{"compound": "Al3AsSb2", "space_group": "P63mc", "method": "hybrid DFT (HSE06)", "calculated minimum direct band gap [eV]": 0.990, "hole effective mass mh* harmonically averaged over directions [m_0]": 0.244}